* beta-silicon nitride [#176], Si vacancy, charge 0, spin 1, about Cs symmetry, nucleus: N with 2 Si at 1.70 to 1.71 Å, with the most spin, mean of 2 alike: r²SCAN on HSE06 geometries (remark: in a test radical the isotropic part was over 25% off the all-electron value) ¹⁴N isotropic hyperfine coupling constant 22.6 MHz, ¹⁴N anisotropic hyperfine constant b (A∥ = a + 2b) 17.8 MHz